1. gas-phase reaction ZnMe(OSiH3) → ZnMe + OSiH3: a collision-limit estimate on ωB97M-V//PBE0-D3(BJ) (remark: not checked against measurements) log10 k_∞ (s⁻¹), upper bound, 200 °C -32.5, log10 k_∞ (s⁻¹), upper bound, 300 °C -23.8, log10 k_∞ (s⁻¹), upper bound, 400 °C -17.6
2. gas-phase reaction AsH2Cl → AsH2 + Cl: a collision-limit estimate on ωB97M(2)//PBE0-D3(BJ) (remark: not checked against measurements) log10 k_∞ (s⁻¹), upper bound, 200 °C -17.6, log10 k_∞ (s⁻¹), upper bound, 300 °C -11.7, log10 k_∞ (s⁻¹), upper bound, 400 °C -7.6
3. gas-phase reaction SiCp(OMe)3 → SiCp(OMe)2 + OMe: a collision-limit estimate on CCSD(T)//PBE0-D3(BJ) (remark: not checked against measurements) log10 k_∞ (s⁻¹), upper bound, 200 °C -37.3, log10 k_∞ (s⁻¹), upper bound, 300 °C -27.4, log10 k_∞ (s⁻¹), upper bound, 400 °C -20.4
4. gas-phase reaction FeBr2 → FeBr + Br: a collision-limit estimate on CCSD(T)//PBE0-D3(BJ) (remark: not checked against measurements; a ground state's spin is unsure; a large T1 diagnostic) log10 k_∞ (s⁻¹), upper bound, 200 °C -31.3, log10 k_∞ (s⁻¹), upper bound, 300 °C -22.9, log10 k_∞ (s⁻¹), upper bound, 400 °C -17.1